First-principles data

r2SCAN+rVV10 run on La8Bi4AsTe3 [R-3m] finished: density of states at the Fermi level with spin-orbit coupling = 0.44 per eV per atom
r2SCAN+U run on La2MgMoO6 [P-1] finished: hole effective mass m_h* at 17° from [010] = 9.7 m₀, effective mass of holes at 12° to the ab-plane normal = 15 m₀, hole effective mass at 14° from the a axis = 30 m₀
DFT-r2SCAN run on LuNiGa [Pnma] finished: compression modulus = 110 GPa
DFT-r2SCAN run on AgBiO3 [C2/m] finished: density of states at the Fermi energy = 0.076 per eV per atom
DFT-r2SCAN run on Mg2Ir3Si [Cmmm] finished: interband ε_2 at 0.5 eV = 34, interband ε_2 at 0.75 eV = 20, interband ε_2 at 1 eV = 14, interband ε_2 at 1.25 eV = 17, interband ε_2 at 1.5 eV = 15, interband ε_2 at 2 eV = 15
DFT-r2SCAN run on Ca2Rh4ZnAs3 [P-4m2] finished: calculated bandgap energy = 0.00 eV
DFT-r2SCAN run on Mg3Ni2Pd [P4/mmm] finished: mean atomic volume = 14.4 Å^3/atom
r2SCAN+rVV10 run on C16H12N2O5 [P-1] finished: average partial charge on carbon by Bader partitioning = 0.22 e, average partial charge on hydrogen by Bader partitioning = 0.17 e, average partial charge on oxygen by Bader partitioning = -0.91 e, average partial charge on nitrogen by Bader partitioning = -0.50 e
DFT-r2SCAN run on ScSe [P6_3/mmc] finished: reflectance (λ = 450 nm) = 23 %, reflectance (λ = 550 nm) = 39 %, reflectance (λ = 633 nm) = 37 %, reflectance (λ = 650 nm) = 37 %
DFT-r2SCAN run on NaOsF8 [P4/nmm] finished: cohesive energy including spin-orbit coupling = 3.58 eV/atom
r2SCAN+U run on Li2CoSnO4 [P2/m] finished: m_h* along b = 0.77 m₀
DFT-r2SCAN run on W4Cr3 [P6/mmm] finished: calculated E_g (with SOC) = 0.00 eV